Computed values

With PBEsol, we obtain for Pd12TeSeS2 [Imm2] an average DOS within approximately ±0.4 eV of the Fermi level of 0.608 states/eV per atom.

With LAK, we obtain for neutral interstitial hydrogen in FeSeS [P213] (24-atom cell) a calculated width of the largest electronic gap close to E_F of 0.518 eV and a calculated energy gap between occupied and unoccupied states of 0.000 eV.

Calculations on the (110) surface of MnFe2PtNi2 [P4mm] (7.4 Å film) with HISS (remark: not the ground state; doubtful) yield a workfunction of 4.33 eV.

With MACE-MPA-0 (machine-learned potential), we obtain for Hf4AlP [I422] a formation energy of -0.65 eV/atom.